Crystal  Symmetry  Functional  Result
tetragonal Ga2 Pt2 Sr1  P4/nmm  r2SCAN meta-GGA  field gradient Vzz (Sr) 1.22 ×10²¹ V/m²; field gradient's asymmetry (Sr) 0.00; quadrupole coupling size (Sr) 8.96 MHz; highest NQR line (Sr) 1.49 MHz
triclinic C12H13CuNO3  P-1  r²SCAN+rVV10 shifted to the HSE06 gap  refractive index at 589 nm (at 43° from a) 1.63; refractive index at 589 nm (at 17° from b) 1.77; refractive index at 589 nm (at 58° from c) 2.15